Calculations on tetragonal TiAgZnGa [P4mm] with HSE yield a formation energy from the elements of -0.21 eV/atom.

With GGA-PBEsol, we obtain for rhombohedral BeMg3STe3 [R3m] a formation energy from the elements of -0.79 eV/atom.

Calculations on monoclinic PtMnTe4 [P2/m] with N12 (remark: not the ground state; doubtful: it includes the strain energy of another functional's geometry) yield a formation energy from the elements of -0.21 eV/atom.

With r²SCAN+D3(BJ), we obtain for NbW [Fd-3m] a formation energy from the elements of -0.07 eV/atom.

With DFT-LDA, we obtain for rock-salt InSe [Fm-3m] a formation energy from the elements of -0.45 eV/atom. As measured, InSe (phase not stated) has a formation enthalpy of -118 kJ/mol (powder, 298.15 K, uncertainty 13 kJ/mol, auxiliary data not documented, oxygen combustion calorimetry).

Calculations on ZrAgGa2 [P4/mmm] with PET-OMAD-S (machine-learned potential) yield a formation energy from the elements of -0.44 eV/atom.

With rVV10, we obtain for monoclinic ordered MgAs0.5P1.5 [C2] a formation energy from the elements of -0.38 eV/atom.

With HSE, we obtain for YAuAl2 [Cmcm] (remark: doubtful: it includes the strain energy of another functional's geometry) a formation energy from the elements of -0.75 eV/atom.